First-principles data

- a-In-Ga-Mg-O (In:Ga:Mg = 1:1:1) containing an H_i defect, model 6 (154 atoms/cell): HISS (remark: a learned potential made the glass; the activation energy is too high, to judge by measurements on In-Ga-Zn oxides) long-range migration barrier from the deepest site (charge +1) 1.30 eV
- (100)-oriented Si slab with a 2×1 reconstruction and every dimer atom singly terminated by Cl, one impact of a neutral 50 eV Ar atom, incident at 30° from the normal, on a line that passes 1.19 Å from Cl 1.9 Å above the top and 1.03 Å from Si 1.2 Å below the top, slab at 0 K: r2SCAN molecular dynamics (remark: one trajectory, not a mean) greatest depth of the Ar (below the host's highest atom, negative above it) -0.99 Å, closest approach of the projectile to any Cl atom 1.63 Å, closest approach of the projectile to any Si atom 1.86 Å, greatest recoil energy of any of the slab's Si atoms 2.74 eV, greatest recoil energy of any of the slab's Cl atoms 19.43 eV